Calculated properties

a-InGaZnO4 (cooling rate 3 K/ps), O atom (bonded to 1 Ga and 3 Zn; 3.48 Å from the defect) at an O vacancy holding one H (charge +1; as H on metal; the missing O was bonded to 3 In and 1 Zn; nearest metals Zn at 2.0 Å, In at 2.0 Å, In at 2.7 Å, In at 3.1 Å and Ga at 3.3 Å); r²SCAN (remark: such values missed their lab check; a learned potential made the glass); ¹⁷O quadrupolar coupling constant C_Q 3.22 MHz; EFG asymmetry parameter η 0.62